Calculations on hexagonal AlNb4SiC2 in P-6m2 with HSE06 yield a computed band gap of 0.0 eV.
With r²SCAN+rVV10, we obtain for the (101) surface of tetragonal TiVGe (titanium vanadium germanide) in P4/nmm (9.5 Å thick film) a work function of 3.2 eV.
With PBEsol, we obtain for H-phase AlTi2C a density of states within about 0.4 eV of the Fermi level of 0.394 states/eV per atom.
With r²SCAN, we obtain for a substitutional Nb impurity at the vanadium site in tetragonal HfV2WO10 (hafnium vanadium tungsten oxide) in P4 (1 in every 4 substituted) a lattice constant c of 3.951 Å, a mean distance from the doped site to its 4 nearest neighbours of 1.861 Å and a change in volume per atom of 0.825 %.